At the LDA level, a two-quintuple-layer α-In2Se3 slab (tetrahedral sides adjoining the van der Waals gap) during interlayer slip from AcBbA-BcCaB to AcBbA-CaAbC (stacking sequence read from the bottom up, capital letters denote anions) (remark: not checked against measurements; a layer's own planes slip at some shifts, so it may keep its form only by symmetry) shows a lattice constant set equal to that of the freestanding monolayer of 3.982 Å, a change in the potential step ΔV = V(vacuum above) − V(vacuum below) of 27.4 mV, a switchable 2D polarisation (half the magnitude of the change in vertical dipole per unit area) of 0.121 pC/m and an interlayer shear strength of 342 MPa.
At the LDA level, the AbA BaB AcA CaC stacking configuration of 4-layer MoSe2 (stacking sequence read from the bottom up, capital letters denote anions) (remark: not checked against measurements) shows a lattice constant set equal to that of the freestanding monolayer of 3.244 Å, an electrostatic potential difference (vacuum above minus vacuum below) of -68.6 mV and a 2D polarization Pz (+z upward, normal to the layers) of -0.607 pC/m.
At the optB86b-vdW level, a 3-layer stack of GaSe in AbbA BaaB AbbA stacking (stacking sequence read from the bottom up, capital letters denote anions) (remark: not checked against measurements) shows a lattice constant set equal to that of the freestanding monolayer of 3.773 Å, a binding energy per interface between layers of 18.56 meV/Å², an electrostatic potential difference (vacuum above minus vacuum below) of 0.0 mV and a 2D polarization Pz (+z upward, normal to the layers) of 0.000 pC/m.
At the r2SCAN+rVV10 level, a bilayer of WSSe (Se-W-S from the bottom) on WSe2 sliding from AbA BaB to AbA CbC stacking (stacking notation starts at the bottom, capitals mark anions, common in-plane lattice imposed on the layers) (remark: not checked against measurements) shows an a-axis lattice constant of 3.268 Å, an isotropic in-plane strain imposed on the WSe2 layer of -1.06 %, a biaxial strain of the WSSe (Se-W-S from the bottom) layer of 0.97 %, a magnitude of the electrostatic potential step across a lone WSSe layer on this lattice of 0.706 V, a change in the potential step ΔV = V(vacuum above) − V(vacuum below) of 6.1 mV and a switchable 2D polarisation (half the magnitude of the change in vertical dipole per unit area) of 0.027 pC/m.
According to rev-vdW-DF2, a parallel bilayer of Bi2Se3 on InSe sliding from AbbA BcAbC to AbbA CaBcA stacking (stacking notation starts at the bottom, capitals mark anions, common in-plane lattice imposed on the layers) (remark: not checked against measurements) has an a-axis lattice constant of 4.094 Å, a change in the potential step ΔV = V(vacuum above) − V(vacuum below) of 20.2 mV and a switchable 2D polarisation (half the magnitude of the change in vertical dipole per unit area) of 0.089 pC/m.
According to LDA, a vertical heterostructure of bottom WS2 (AbA), middle MoS2 (BcB) and top WS2 (CaC) monolayers (stacking notation starts at the bottom, capitals mark anions, common in-plane lattice imposed on the layers) (remark: not checked against measurements) has an a-axis lattice constant of 3.127 Å, an electrostatic potential difference (vacuum above minus vacuum below) of -163.7 mV and a 2D polarization Pz (+z upward, normal to the layers) of -1.449 pC/m.
According to LDA, a 5-layer stack of MoS2 in AbA BaB AcA CaC AcA stacking (stacking sequence read from the bottom up, capital letters denote anions) (remark: not checked against measurements) has a lattice constant set equal to that of the freestanding monolayer of 3.120 Å, an electrostatic potential difference (vacuum above minus vacuum below) of -83.3 mV and a 2D polarization Pz (+z upward, normal to the layers) of -0.738 pC/m.
According to optB86b-vdW, a 3-layer stack of GaS in AbbA BaaB AbbA stacking (stacking sequence read from the bottom up, capital letters denote anions) (remark: not checked against measurements) has a lattice constant set equal to that of the freestanding monolayer of 3.592 Å, a binding energy per interface between layers of 19.11 meV/Å², an electrostatic potential difference (vacuum above minus vacuum below) of 0.0 mV and a 2D polarization Pz (+z upward, normal to the layers) of 0.000 pC/m.
At the rev-vdW-DF2 level, the parallel HfSe2 (top)/GaSe (bottom) heterobilayer switched from AbbA BcA to AbbA CaB stacking by interlayer sliding (stacking notation starts at the bottom, capitals mark anions, common in-plane lattice imposed on the layers) (remark: not checked against measurements) shows an a-axis lattice constant of 3.759 Å, a change in the potential step ΔV = V(vacuum above) − V(vacuum below) of 98.6 mV and a switchable 2D polarisation (half the magnitude of the change in vertical dipole per unit area) of 0.436 pC/m.
According to optB86b-vdW, 3L WS2 (AbA CaC AbA) (stacking sequence read from the bottom up, capital letters denote anions) (remark: not checked against measurements) has a lattice constant set equal to that of the freestanding monolayer of 3.168 Å, a binding energy per interface between layers of 24.98 meV/Å², an electrostatic potential difference (vacuum above minus vacuum below) of 0.0 mV and a 2D polarization Pz (+z upward, normal to the layers) of 0.000 pC/m.
At the LDA level, a 3-layer stack of InSe in AbbA CaaC AccA stacking (stacking sequence read from the bottom up, capital letters denote anions) (remark: not checked against measurements) shows a lattice constant set equal to that of the freestanding monolayer of 3.951 Å, an electrostatic potential difference (vacuum above minus vacuum below) of 11.1 mV and a 2D polarization Pz (+z upward, normal to the layers) of 0.098 pC/m.
At the rev-vdW-DF2 level, antiparallel bilayer HfS2 sliding from AbC AcB to AbC BaC stacking (compressive normal stress of 1 GPa across the layers, letters run bottom to top, capital letters denote anions) (remark: not checked against measurements) shows a lattice constant set equal to that of the freestanding monolayer of 3.617 Å, a change in the potential step ΔV = V(vacuum above) − V(vacuum below) of -100.2 mV, a switchable 2D polarisation (half the magnitude of the change in vertical dipole per unit area) of 0.443 pC/m, a monolayer 2D elastic constant C11 of 83.9 N/m and a monolayer 2D elastic constant C12 of 14.4 N/m.